DFT results

According to r²SCAN+rVV10, the removal of one surface atom as HfF4(g) on rearranged form of amorphous HfO2 with F, after replacing 3.3 O per nm² by 2 F each (1.20 nm² cell) (remark: not checked against measurements; a rebuilt layer, which a real surface needn't reach; an upper bound; one patch of a glass that a learned potential made; the slab may be too thin) has an E$_{rem}$, lowest value among the sites found, any ligands sourced from the surface of 3.53 eV. According to ωB97M-V//ωB97X-D3(BJ), gas-phase bond cleavage in GeFBr$_3$⁻ yielding GeFBr$_2$ + Br⁻ (remark: not checked against measurements) has an energy change on dissociation at 0 K of 2.06 eV. At the harmonic transition-state theory on rev-vdW-DF2 level, the W(CO)* ⟶ W* + CO* dissociation on the Si-terminated (112) facet of WSi$_2$ (tetragonal phase) (remark: this method missed its lab check on barriers) shows a log10 k$_f$(200 °C) in s⁻¹ of -1.6, a log10 k$_f$(300 °C) in s⁻¹ of 1.0, a log10 k$_f$(400 °C) in s⁻¹ of 2.6 and a log10(k$_{rev}$/s⁻¹) at 300 °C, per site at unit coverages of 13.1. At the r²SCAN-D4//ωB97X-D3(BJ) level, the gas-phase ion-pair formation e⁻ + nPr → C2H4⁺ + CH3⁻ + e⁻ (parent molecule: propyl radical) (remark: not checked against measurements) shows a thermochemical threshold at 0 K of 11.37 eV. At the r²SCAN level, a Zn atom (bonded to 3 O and 1 H; to 4 O without the defect; 1.72 Å from the defect) at an O vacancy holding one H (charge -1; as H on metal; the missing O was bonded to 1 In, 1 Ga and 1 Zn; nearest metals Ga at 1.7 Å, Zn at 1.9 Å, Zn at 2.9 Å, In at 3.2 Å and In at 3.6 Å) in InGaZnO$_4$ in a low-density amorphous state at 5.24 g/cm³ (remark: such values missed their lab check; a learned potential made the glass; it may ionize in a larger cell; metals trap two of the electrons, and in HSE06 such forms are almost never as stable as charge +1) shows a zinc-67 quadrupolar coupling C_Q of 25.8 MHz and a η (EFG) of 0.22. According to PBEsol + Landauer transport, the 39-degree asymmetric boundary where the (2 $\bar{1}$ 2) face of one C11b MoSi$_2$ grain meets the (3 $\bar{7}$ 14) face of another (remark: the same calculation in r2SCAN missed its lab check on pure metals' clean boundaries; a lower structure may exist; a form of nearly equal energy has another resistance; sensitive to the cell, as the crystal has few channels) has a RA product of 19.1 fΩ m², a ⟨R⟩ for electrons impinging from the (2 $\bar{1}$ 2) grain of 72.1 %, a ⟨R⟩ for electrons impinging from the (3 $\bar{7}$ 14) grain of 74.5 % and a conductance per area from the Landauer formula of 0.03827 ×10¹⁵ S/m². According to PBEsol, the band of the Si-Si stretch of SiH3 bonded to Si (mixed with the Ge-Si stretch of SiH2 bonded to Ge and Si; one mode per cell) at the reacting site after the step Si2H6(g) → Si2H5* + H* (at two bonded surface atoms (bare Ge and bare Ge)) on (110)-oriented germanium with hydrogen surface termination outside the reaction site (lateral cell size 1.4 nm²) (remark: the product may have lower forms) has a mean length of the bonds involved in the stretch of 2.341 Å. At the HSE06-D3//r²SCAN+rVV10 level, SF$_6$ on Si(100)-(2×1) where every dimer carries one NH$_2$ on one atom and one H on the other, the NH$_2$ always on the same side of the row (coverage 0.85 per nm², reacted: split into SF4 (unbound) and 2 × F (on Si), 2 S-F bonds opened) (remark: not checked against measurements; other products may be lower) shows an energy of reactive adsorption from the gas phase, negative for exothermic adsorption of -3.77 eV. According to r²SCAN+rVV10, isolated Ir atom on defective free-standing ML 1H-MoSe$_2$ (one V_Se, upper Se sublayer) (remark: this method missed its lab check) has a binding energy at the most stable site, relative to the free atom (positive = bound) of 5.73 eV, a saddle-point energy for permeation relative to the free atom of -2.57 eV, a relative energy of the deepest site (zero: Ir atom in its bulk) of 1.85 eV, a formation energy of the pass-through transition state, referenced to bulk Ir of 5.01 eV, an energy relative to an adatom on the pristine sheet at its deepest site of -2.83 eV and a relative energy of the pass-through transition state (zero: adatom on pristine sheet) of 0.33 eV. According to r²SCAN+rVV10, HCOOH adsorbed on the W(110)(2×1)-O surface with O in threefold hollows at 1/2 ML (non-dissociative adsorption, θ = 0.88 nm⁻²) (remark: at best metastable, as a reacted form is lower in r2SCAN+rVV10) has a Bader charge on the adsorbate (net, positive for electron loss) of -0.92 e and a change in work function on adsorption (ΔΦ) of -0.30 eV. According to rev-vdW-DF2, Al(C$_2$H$_7$N)H$_3$(s) (C$_2$H$_7$N = CNC in SMILES notation) (molecular crystal in the P21/c structure, primitive cell of 4 formula units) (remark: this method missed its lab check on differences between like compounds) has a ΔZPVE (solid → vapor) of -5.7 kJ mol⁻¹. At the ωB97X-D3(BJ) level, gaseous HfCl3(SMe)⁻ (doublet, anion of: trichloro(methanethiolato)hafnium) shows a zero-point energy E$_{ZP}$ of 1.141 eV.